Computed values

Fm-3m Co2MnSi(110) on Fm-3m Rh(110) was studied in r2SCAN+rVV10, where its separation work equals 4.66 J m⁻², its shortest interatomic distance across the interface equals 2.43 Å and its ΔΦ (Co2MnSi relative to Rh) equals 0.21 eV.
amorphous Ga1O1.09N0.27 on InP was studied in r2SCAN with hybrid band edges (remark: a learned potential made the glass; this method failed its lab check), where its conduction-band edge of Ga1O1.09N0.27 above that of InP equals 0.614 eV and its valence-band edge of InP above that of Ga1O1.09N0.27 equals 1.69 eV.
MAX-phase Ti2AlN (0001) on top of monoclinic As2Te3 (100) was studied in r2SCAN+rVV10 (remark: this method failed a lab check: work of separation), where its separation work equals 3.11 J m⁻².
Within r2SCAN with HSE06 band edges, Ni3Ge on 4H-SiC(000-1) (remark: this method failed its lab check) is found to have an electron barrier height of 0.98 eV and a hole barrier height of 2.15 eV.